With MACE-MPA-0 (machine-learned potential), we obtain for substitutional Co (site 1 of 4) in elemental manganese (space group I-43m, no. 217) (1-in-29 replacement) a substitutional energy of 0.07 eV.